Computed values

1. a-SiO₂ surface at a coverage of 4.1 OH/nm², band of the rock of CH3 bonded to Si (the highest in wavenumber of 3 such; 2 modes per cell) at the reacting site after the step O-H* + O-SiMe2(NMe2)* → (O)2SiMe2* + HNMe2 (earlier: SiMe2(NMe2)2 binds at O-H and loses NMe2 as HNMe2), 1.5 nm² surface cell: DFT (PBEsol) (remark: such values missed their lab check in r2SCAN+rVV10; one small patch, and a learned potential made the glass; the product may have lower forms) intensity-weighted average harmonic wavenumber 849 1/cm
2. hydroxyl-terminated α-Al₂O₃(0001) (15.3 μ-OH/nm²), band of the O-H stretch of weakly hydrogen-bonded OH bonded to two Al (mixed with the O-H stretch of hydrogen-bonded OH bonded to two Al; one mode per cell) at the reacting site after the step O-H* + SiMe3Cl → O-SiMe3* + HCl, 1.4 nm² surface cell: HSE06-D3(BJ) (remark: such values missed their lab check in r2SCAN+rVV10; the product may have lower forms) harmonic vibrational wavenumber ν̃ 3916 1/cm
3. hydrogen-terminated germanium (100)-(2×1) with one hydrogen atom at each end of every dimer, band of the umbrella of CH3 bonded to C (mixed with the wag of CH2 bonded to C and N; 3 modes per cell) at the reacting site after the step Ge-H* + Hf(NEtMe)4 → Ge-Hf(NEtMe)3* + HNEtMe, 1.3 nm² surface cell: r²SCAN+rVV10 (remark: the product may have lower forms) intensity-weighted average harmonic wavenumber 1395 1/cm
4. wurtzite GaN, Ca–Li complex (CaGa–LiGa), charge -2, Cs symmetry, local vibrational mode: the 4th highest of 5 found about its light atoms, in a phonon gap: r2SCAN meta-GGA (remark: its lab check passed, but had no case like this; the defect has a further local mode, which wasn't calculated; further local modes may be missing) ω_harm 415 1/cm, vibrational frequency in the harmonic approximation with lithium-6 rather than lithium-7 in the defect centre 423 1/cm
5. OH-terminated monoclinic HfO₂(001) (7.6 bridging OH nm⁻²), band of the O-H stretch of weakly hydrogen-bonded OH bonded to two Hf (2 modes per cell) at the reacting site after the step O-H* + HfCl4 → O-HfCl3* + HCl, 1.1 nm² surface cell: DFT (PBEsol) (remark: such values missed their lab check in r2SCAN+rVV10; the product may have lower forms) intensity-weighted average harmonic wavenumber 3593 1/cm
6. diamond cubic Si [Fd-3m], As on Si's site next to interstitial O, charge +1, Cs symmetry, local vibrational mode: the highest of 2, an asymmetric Si-O-Si stretch: PBEsol at r²SCAN's lattice harmonic vibrational frequency (64-site supercell, single k-point) 1072 1/cm
7. β-Si₃N₄(0001) surface terminated with 6.0 NH₂ and 6.0 NH per nm², band of the C-H stretch of CH3 bonded to N (the 2nd highest in wavenumber of 3 such; 3 modes per cell) at the reacting site after the step N-H* + SiMe2(NMe2)2 → N-SiMe(NMe2)2* + CH4, 1.5 nm² surface cell: DFT (PBEsol) (remark: such values missed their lab check in r2SCAN+rVV10; the product may have lower forms) intensity-weighted average harmonic wavenumber 2898 1/cm
8. H-terminated 4H-SiC(0001) (one H per surface Si atom), band of the skeletal bend at Mo bonded to Cl, two O and Si (mixed with the Mo-Cl stretch of Cl bonded to Mo; one mode per cell) at the reacting site after the step Si-H* + MoO2Cl2 → Si-MoO2Cl* + HCl, 1.0 nm² surface cell: DFT (PBEsol) (remark: the product may have lower forms) harmonic vibrational wavenumber ν̃ 338 1/cm
9. InGaZnO₄ [P2/m, monoclinic], Al incorporated on the Zn sublattice (AlZn), Ga and Zn ordered in rows, charge +1, Cs symmetry, local vibrational mode: the highest of 2: RPBE at r²SCAN's lattice (remark: its lab check passed, but had no case like this; may lie within the host's longitudinal optical band) ω_harm 725 1/cm
10. β-Ga₂O₃ [C2/m, monoclinic], N incorporated on the O sublattice (NO), charge +2, at a 3-fold site of O, C1 symmetry, local vibrational mode: the only one, mainly a stretch of O-N: HSE06 at r²SCAN's lattice (remark: its lab check passed, but had no case like this) ω_harm 1175 1/cm
11. wurtzite ZnO [P6₃mc, hexagonal], S–H complex (S_O–Hᵢ), charge +1, Cs symmetry, local vibrational mode: the 3rd highest of 4 found about its light atoms, a bend or wag of H across its bond to O: r2SCAN meta-GGA (remark: further local modes may be missing) ω_harm 740 1/cm, harmonic LVM frequency with one ¹⁶O located 0.98 Å from the defect H replaced by ¹⁸O 736 1/cm